Calculated properties

## Fe₂CrO₅ [Cmcm]
r2SCAN results
mean spins with what they induce (Fe): 4.68 μB
mean spins with what they induce (Cr): 1.9 μB

## LaVSe3 [Pnma]
r2SCAN results
mean spins with what they induce (V): 2 μB

## Li₄TcO₄ [P1̄]
r2SCAN results
mean spins with what they induce (Tc): 2.16 μB

## CrVS₄ [P6̄m2]
r2SCAN results
mean spins with what they induce (Cr): 1.19 μB
mean spins with what they induce (V): 1 μB

## Rb₂FeBr₄ [P1̄]
r2SCAN+U+rVV10 results
mean spins with what they induce (Fe): 4 μB

## Fr₃Ni₂F₇ [I4/mmm]
r2SCAN+U results
mean spins with what they induce (Ni): 2 μB

## HfMnIrAl [I4̄m2]
r2SCAN results
mean spins with what they induce (Mn): 4.13 μB

## Cs3SrMn2Br9 [P-3m1]
r2SCAN+U+rVV10 results
mean spins with what they induce (Mn): 5 μB

## Cu₂CoSeO₆ [C2/c]
r2SCAN+U results
mean spins with what they induce (Cu): 1 μB
mean spins with what they induce (Co): 3 μB

## RbK2CeF8 [I-4m2]
r2SCAN results
mean spins with what they induce (F): 0.13 μB

## Ac2MnSnO6 [C2/m]
r2SCAN+U results
mean spins with what they induce (Mn): 5 μB

## Na6MnCl8 [Fm-3m]
r2SCAN+U results
mean spins with what they induce (Mn): 5 μB

## MgMnFeO4 [P4122]
r2SCAN results
mean spins with what they induce (Mn): 3.88 μB
mean spins with what they induce (Fe): 4.87 μB

## TiCoPtZn [F4̄3m]
r2SCAN results
mean spins with what they induce (Co): 1.2 μB

## CeNiF₆ [Fm3̄m]
r2SCAN+U results
mean spins with what they induce (Ni): 2 μB

## AgCrS₂ [R3m]
r2SCAN results
mean spins with what they induce (Cr): 3 μB